DFT results

According to LAK on r2SCAN geometries, an H atom (of a hydroxyl; nearest O at 0.977 and 1.98 Å; its O has Zn at 2.00 Å (which has 4 O), In at 2.16 Å (5 O), In at 2.60 Å (6 O)) at interstitial H (charge +1; as a hydroxyl; nearest metals Zn at 2.3 Å, In at 2.5 Å, Zn at 2.8 Å, In at 2.9 Å and Zn at 3.1 Å) in amorphous InGaZnO4 (cooled at 270 K/ps) (remark: such values missed their lab check, which had only other elements; a learned potential made the glass) has a C_Q (e²qQ/h) of ²H of 0.262 MHz and a η_Q of 0.06.